DFT results

ScCuMn2S4 (#123) (at 8 GPa) was studied in DFT-PBE, where its volume equals 14.8 Å³ per atom.

Nd2PdO4 (#139) was studied in DFT-PBEsol, where its net moment equals 0.81 μB per atom.